Computed values

Si vacancy near the SiO2/SiC (4H) interface on the polar faces, structure model 4, 6.4 Å into the 4H-SiC from interface 2, the C face, (000-1), of 4H-SiC against SiO2, at a site bonded to 4 C by HSE06 hybrid DFT (remark: one site in one model; the defect moves or rebonds away from this site; this method missed its lab check) → vertical (+2 → +1) level relative to the valence band maximum of 4H-SiC 1.60 eV, energy gained by relaxing the defect in charge state +1 from the geometry of charge state +2 0.36 eV, vertical (+1 → +2) level relative to the valence band maximum of 4H-SiC 0.86 eV, energy gained by relaxing the defect in charge state +2 from the geometry of charge state +1 0.38 eV, configuration coordinate displacement ΔQ for the +2/+1 transition 0.8 amu^½ Å